DFT results

Task: estimate the PBEsol on r2SCAN+rVV10 geometries result for the Pt(111)/w-Al0.67Sc0.33N(0001)/Pt(111) capacitor in short circuit (8 cation planes thick, ordered alloy with zigzag chains of the rarer cation, fcc Pt strained to fit the film, abrupt single-domain model, polarized from bottom to top, with one added N atom in the layer of cation plane 4 from the bottom, one per 55 Å², neutral cell) (remark: not checked against measurements).
Answer: formation energy of the added N (relative to N2 at 0 K, uncorrected) 2.91 eV